Computed values

Compound; Symmetry; System; Functional; Volume per atom [Å³/atom]
orthorhombic Ni3CoHf2Si4; C222; -2% uniaxial strain along [100]; PBEsol; 13.0